α-cristobalite SiO2(101) with 4.9 single silanols per nm², Cr atom (in C5CrO5; bonded to 5 C, and to O of the surface) of the adsorbed product of the step Cr(CO)6 → Cr(CO)5* + CO, coverage 0.61 per nm²
functional: r2SCAN+rVV10
remark: the product may have lower forms
smallest bond length d(Cr–C): 1.83 angstrom
length of the longest chromium–carbon bond: 1.91 angstrom
length of the Cr-O bond to the substrate: 2.19 angstrom
height above the topmost non-hydrogen atom of the adsorbate-free surface: 1.7 angstrom